When CsPaV<sub>2</sub>O<sub>8</sub> (P-3m1) is calculated with r2SCAN shifted to the HSE06 gap, the photon energy at which the direct absorption coefficient reaches 1 μm⁻¹ is 4.80 eV, the computed onset energy in excess of the band gap E<sub>g</sub> is 0.06 eV, the photon energy at which the direct absorption coefficient reaches 10 μm⁻¹ is 4.85 eV, the α<sub>dir</sub>(589 nm) is 0.00 per μm and the ideal PCE at 0.5 μm absorber thickness (direct transitions only) is 0.0 %. When SrLuIO<sub>6</sub> (P-31c) is calculated with r2SCAN shifted to the HSE06 gap, the photon energy at which the direct absorption coefficient reaches 1 μm⁻¹ is 4.97 eV, the computed onset energy in excess of the band gap E<sub>g</sub> is 0.52 eV, the photon energy at which the direct absorption coefficient reaches 10 μm⁻¹ is 5.46 eV, the α<sub>dir</sub>(589 nm) is 0.00 per μm and the ideal PCE at 0.5 μm absorber thickness (direct transitions only) is 0.0 %. We ran r2SCAN+U shifted to the HSE06 gap on Sr<sub>4</sub>MnTiO<sub>8</sub> (Cmmm) and found that its photon energy at which the direct absorption coefficient reaches 1 μm⁻¹ is 3.51 eV, its computed onset energy in excess of the band gap E<sub>g</sub> is 0.24 eV, its photon energy at which the direct absorption coefficient reaches 10 μm⁻¹ is 4.05 eV, its α<sub>dir</sub>(589 nm) is 0.00 per μm and its ideal PCE at 0.5 μm absorber thickness (direct transitions only) is 1.2 %. When Sr<sub>4</sub>Rh<sub>2</sub>HfO<sub>9</sub> (P321) is calculated with r2SCAN shifted to the HSE06 gap, the photon energy at which the direct absorption coefficient reaches 1 μm⁻¹ is 3.92 eV, the computed onset energy in excess of the band gap E<sub>g</sub> is 0.07 eV, the photon energy at which the direct absorption coefficient reaches 10 μm⁻¹ is 4.18 eV, the α<sub>dir</sub>(589 nm) is 0.00 per μm and the ideal PCE at 0.5 μm absorber thickness (direct transitions only) is 0.1 %. We ran r2SCAN+rVV10 shifted to the HSE06 gap on C<sub>16</sub>H<sub>39</sub>NaO<sub>6</sub>Si<sub>3</sub> (R3) and found that its photon energy at which the direct absorption coefficient reaches 1 μm⁻¹ is 5.08 eV, its computed onset energy in excess of the band gap E<sub>g</sub> is 0.28 eV, its photon energy at which the direct absorption coefficient reaches 10 μm⁻¹ is 6.16 eV, its α<sub>dir</sub>(589 nm) is 0.00 per μm and its ideal PCE at 0.5 μm absorber thickness (direct transitions only) is 0.0 %. We ran r2SCAN shifted to the HSE06 gap on KEuPO<sub>4</sub> (Pnma) and found that its photon energy at which the direct absorption coefficient reaches 1 μm⁻¹ is 4.12 eV, its computed onset energy in excess of the band gap E<sub>g</sub> is 0.73 eV, its photon energy at which the direct absorption coefficient reaches 10 μm⁻¹ is 4.68 eV, its α<sub>dir</sub>(589 nm) is 0.00 per μm and its ideal PCE at 0.5 μm absorber thickness (direct transitions only) is 0.5 %. We ran r2SCAN shifted to the HSE06 gap on CsRbCdF<sub>4</sub> (I4mm) and found that its photon energy at which the direct absorption coefficient reaches 1 μm⁻¹ is 7.09 eV, its computed onset energy in excess of the band gap E<sub>g</sub> is 1.08 eV, its photon energy at which the direct absorption coefficient reaches 10 μm⁻¹ is 7.59 eV, its α<sub>dir</sub>(589 nm) is 0.00 per μm and its ideal PCE at 0.5 μm absorber thickness (direct transitions only) is 0.0 %. We ran r2SCAN+rVV10 shifted to the HSE06 gap on C<sub>12</sub>H<sub>12</sub>BBrCdN<sub>8</sub> (P4/n) and found that its photon energy at which the direct absorption coefficient reaches 1 μm⁻¹ is 5.61 eV, its computed onset energy in excess of the band gap E<sub>g</sub> is 0.02 eV, its photon energy at which the direct absorption coefficient reaches 10 μm⁻¹ is 5.71 eV, its α<sub>dir</sub>(589 nm) is 0.00 per μm and its ideal PCE at 0.5 μm absorber thickness (direct transitions only) is 0.0 %. When K2PaF7 (C2/c) is calculated with r2SCAN shifted to the HSE06 gap, the photon energy at which the direct absorption coefficient reaches 1 μm⁻¹ is 6.41 eV, the computed onset energy in excess of the band gap E<sub>g</sub> is 0.05 eV, the photon energy at which the direct absorption coefficient reaches 10 μm⁻¹ is 6.65 eV, the α<sub>dir</sub>(589 nm) is 0.00 per μm and the ideal PCE at 0.5 μm absorber thickness (direct transitions only) is 0.0 %. We ran r2SCAN shifted to the HSE06 gap on K<sub>2</sub>HfTiO<sub>5</sub> (Cmc2<sub>1</sub>) and found that its photon energy at which the direct absorption coefficient reaches 1 μm⁻¹ is 5.46 eV, its computed onset energy in excess of the band gap E<sub>g</sub> is 0.08 eV, its photon energy at which the direct absorption coefficient reaches 10 μm⁻¹ is 5.66 eV, its α<sub>dir</sub>(589 nm) is 0.00 per μm and its ideal PCE at 0.5 μm absorber thickness (direct transitions only) is 0.0 %. When Na<sub>2</sub>Cd<sub>3</sub>Si<sub>3</sub>O<sub>10</sub> (C2/c) is calculated with r2SCAN shifted to the HSE06 gap, the photon energy at which the direct absorption coefficient reaches 1 μm⁻¹ is 4.95 eV, the computed onset energy in excess of the band gap E<sub>g</sub> is 0.70 eV, the photon energy at which the direct absorption coefficient reaches 10 μm⁻¹ is 5.90 eV, the α<sub>dir</sub>(589 nm) is 0.00 per μm and the ideal PCE at 0.5 μm absorber thickness (direct transitions only) is 0.0 %. We ran r2SCAN+rVV10 shifted to the HSE06 gap on C<sub>4</sub>H<sub>4</sub>N<sub>2</sub> (Pna2<sub>1</sub>) and found that its photon energy at which the direct absorption coefficient reaches 1 μm⁻¹ is 4.96 eV, its computed onset energy in excess of the band gap E<sub>g</sub> is 0.19 eV, its photon energy at which the direct absorption coefficient reaches 10 μm⁻¹ is 6.26 eV, its α<sub>dir</sub>(589 nm) is 0.00 per μm and its ideal PCE at 0.5 μm absorber thickness (direct transitions only) is 0.0 %. We ran r2SCAN+rVV10 shifted to the HSE06 gap on KTbSiS<sub>4</sub> (P2<sub>1</sub>) (remark: 4f levels left out) and found that its photon energy at which the direct absorption coefficient reaches 1 μm⁻¹ is 4.06 eV, its computed onset energy in excess of the band gap E<sub>g</sub> is 0.28 eV, its photon energy at which the direct absorption coefficient reaches 10 μm⁻¹ is 4.50 eV, its α<sub>dir</sub>(589 nm) is 0.00 per μm and its ideal PCE at 0.5 μm absorber thickness (direct transitions only) is 0.1 %. We ran r2SCAN+rVV10 shifted to the HSE06 gap on GeF<sub>2</sub> (Pnma) and found that its photon energy at which the direct absorption coefficient reaches 1 μm⁻¹ is 5.64 eV, its computed onset energy in excess of the band gap E<sub>g</sub> is 0.43 eV, its photon energy at which the direct absorption coefficient reaches 10 μm⁻¹ is 5.73 eV, its α<sub>dir</sub>(589 nm) is 0.00 per μm and its ideal PCE at 0.5 μm absorber thickness (direct transitions only) is 0.0 %. We ran r2SCAN+rVV10 shifted to the HSE06 gap on CsHg3Br7 (C2/m) and found that its photon energy at which the direct absorption coefficient reaches 1 μm⁻¹ is 2.95 eV, its computed onset energy in excess of the band gap E<sub>g</sub> is 0.21 eV, its photon energy at which the direct absorption coefficient reaches 10 μm⁻¹ is 3.70 eV, its α<sub>dir</sub>(589 nm) is 0.00 per μm and its ideal PCE at 0.5 μm absorber thickness (direct transitions only) is 4.7 %. When NaSmCl4 (P-1) is calculated with r2SCAN+rVV10 shifted to the HSE06 gap (remark: 4f levels left out), the photon energy at which the direct absorption coefficient reaches 1 μm⁻¹ is 5.88 eV, the computed onset energy in excess of the band gap E<sub>g</sub> is 0.18 eV, the photon energy at which the direct absorption coefficient reaches 10 μm⁻¹ is 6.26 eV, the α<sub>dir</sub>(589 nm) is 0.00 per μm and the ideal PCE at 0.5 μm absorber thickness (direct transitions only) is 0.0 %. When Ba<sub>2</sub>Co<sub>9</sub>O<sub>14</sub> (R-3) is calculated with r2SCAN+U shifted to the HSE06 gap, the photon energy at which the direct absorption coefficient reaches 1 μm⁻¹ is 3.34 eV, the computed onset energy in excess of the band gap E<sub>g</sub> is 0.11 eV, the photon energy at which the direct absorption coefficient reaches 10 μm⁻¹ is 3.45 eV, the α<sub>dir</sub>(589 nm) is 0.00 per μm and the ideal PCE at 0.5 μm absorber thickness (direct transitions only) is 2.0 %. When NaCdMnCl<sub>5</sub> (C2/c) is calculated with r2SCAN+U+rVV10 shifted to the HSE06 gap, the photon energy at which the direct absorption coefficient reaches 1 μm⁻¹ is 4.81 eV, the computed onset energy in excess of the band gap E<sub>g</sub> is 0.16 eV, the photon energy at which the direct absorption coefficient reaches 10 μm⁻¹ is 5.56 eV, the α<sub>dir</sub>(589 nm) is 0.00 per μm and the ideal PCE at 0.5 μm absorber thickness (direct transitions only) is 0.0 %. We ran r2SCAN shifted to the HSE06 gap on Li3Nd2HoS6 (C2/m) (remark: 4f levels left out) and found that its photon energy at which the direct absorption coefficient reaches 1 μm⁻¹ is 3.59 eV, its computed onset energy in excess of the band gap E<sub>g</sub> is 0.88 eV, its photon energy at which the direct absorption coefficient reaches 10 μm⁻¹ is 3.69 eV, its α<sub>dir</sub>(589 nm) is 0.00 per μm and its ideal PCE at 0.5 μm absorber thickness (direct transitions only) is 0.8 %. We ran r2SCAN shifted to the HSE06 gap on Y2(CN2)NCl (Cmmm) and found that its photon energy at which the direct absorption coefficient reaches 1 μm⁻¹ is 3.76 eV, its computed onset energy in excess of the band gap E<sub>g</sub> is 0.77 eV, its photon energy at which the direct absorption coefficient reaches 10 μm⁻¹ is 4.73 eV, its α<sub>dir</sub>(589 nm) is 0.00 per μm and its ideal PCE at 0.5 μm absorber thickness (direct transitions only) is 0.3 %. When pentahydrite (MgSO<sub>4</sub>·5H<sub>2</sub>O) is calculated with r2SCAN+rVV10 shifted to the HSE06 gap, the photon energy at which the direct absorption coefficient reaches 1 μm⁻¹ is 8.06 eV, the computed onset energy in excess of the band gap E<sub>g</sub> is 0.64 eV, the photon energy at which the direct absorption coefficient reaches 10 μm⁻¹ is 9.42 eV, the α<sub>dir</sub>(589 nm) is 0.00 per μm and the ideal PCE at 0.5 μm absorber thickness (direct transitions only) is 0.0 %. We ran r2SCAN shifted to the HSE06 gap on RbH2PO2 (Pnma) and found that its photon energy at which the direct absorption coefficient reaches 1 μm⁻¹ is 6.99 eV, its computed onset energy in excess of the band gap E<sub>g</sub> is 0.21 eV, its photon energy at which the direct absorption coefficient reaches 10 μm⁻¹ is 7.46 eV, its α<sub>dir</sub>(589 nm) is 0.00 per μm and its ideal PCE at 0.5 μm absorber thickness (direct transitions only) is 0.0 %. When SrInMoF<sub>6</sub> (P-31c) is calculated with r2SCAN+U shifted to the HSE06 gap, the photon energy at which the direct absorption coefficient reaches 1 μm⁻¹ is 4.00 eV, the computed onset energy in excess of the band gap E<sub>g</sub> is 0.34 eV, the photon energy at which the direct absorption coefficient reaches 10 μm⁻¹ is 4.22 eV, the α<sub>dir</sub>(589 nm) is 0.00 per μm and the ideal PCE at 0.5 μm absorber thickness (direct transitions only) is 0.0 %. When EuNiF<sub>5</sub> (C2/c) is calculated with r2SCAN+U shifted to the HSE06 gap, the photon energy at which the direct absorption coefficient reaches 1 μm⁻¹ is 3.36 eV, the computed onset energy in excess of the band gap E<sub>g</sub> is 0.03 eV, the photon energy at which the direct absorption coefficient reaches 10 μm⁻¹ is 3.42 eV, the α<sub>dir</sub>(589 nm) is 0.00 per μm and the ideal PCE at 0.5 μm absorber thickness (direct transitions only) is 1.4 %.